crystal  space group  functional  total (electronic + ionic) dielectric constant
Sc(NH₃)Cl₃  P1̄  r2SCAN and r2SCAN+rVV10  5.7
olivine-type NaTmGeO₄  -  r²SCAN  8.2
BaAg(CO₃)₂  C2/c  r2SCAN and HSE06  12.4
CsHf2(AsO4)3  R-3c  r²SCAN  9.6
In₃AlO₆  R3̄  r²SCAN  10.7
GaSnMoO₆  P4₂nm  r2SCAN+U and HSE06  26.5
ZnBeSe₂  Pmn2₁  r²SCAN  8.6
NaCeSe₂  R3̄m  r2SCAN+rVV10 and HSE06  12.5